Calculated properties

| Compound | Symmetry | Case | Functional | Fermi-level DOS per atom [states/(eV atom)] |
|---|---|---|---|---|
| Al3Sc | Pm-3m | randomly placed Sb atoms on Al sites, 12.0 per 100 lattice sites, or 16% of the Al sites | LDA on PBEsol geometries | 0.43 |